At the PET-OMat-S (machine-learned potential) level, SrPdZnGa2 in I-4m2 (remark: without LO-TO splitting) shows a highest phonon wavenumber at q = 0 (without LO–TO splitting) of 185 cm-1.
According to DFT-PBEsol, RaAg2SnSe4 in I222 (remark: without LO-TO splitting) has a highest phonon wavenumber at q = 0 (without LO–TO splitting) of 228 cm-1.